free-standing (110) slab of monoclinic (P21/c) ZrO₂ with 16 cation layers, no adsorbates | r2SCAN+rVV10 (remark: this method missed its lab check) | relative change in interlayer spacing from the bulk value for cation layers 7 and 8 (layer 1 at the surface, mean of the two faces) -0.3 % | relative change in interlayer spacing from the bulk value for cation layers 8 and 9 (layer 1 at the surface, mean of the two faces) 0.2 %
free-standing (011) slab of monoclinic (P21/c) Hf₀.₅Zr₀.₅O₂ with 8 cation layers, alternating Hf/Zr layers, coverage of 4 H₂O per 38 Å² surface cell on each side | r2SCAN+rVV10 (remark: not checked against measurements; some molecules are loosely bound and turn easily; sensitive to the arrangement of H) | relative change in interlayer spacing from the bulk value for cation layers 7 and 8 (layer 1 at the face with the higher vacuum level) 2.6 %
unsupported (001) slab of rutile TiO₂ (space group P42/mnm) containing 16 cation layers, no adsorbates | r2SCAN+rVV10 (remark: this method missed its lab check) | relative change in interlayer spacing from the bulk value for cation layers 7 and 8 (layer 1 at the surface, mean of the two faces) -14.6 % | relative change in interlayer spacing from the bulk value for cation layers 8 and 9 (layer 1 at the surface, mean of the two faces) 14.9 %
free-standing (111) slab of polar orthorhombic (Pca21) HfO₂ with 8 cation layers, polarized along c, with OH⁻ and H⁺ bound to the positive and negative surfaces respectively, each at a coverage of 1 per 45 Å² | r2SCAN+rVV10 (remark: not checked against measurements) | expansion (+) or contraction (−) of the 7–8 cation layer spacing relative to bulk (numbering starts at the face the polarization points toward) -0.4 %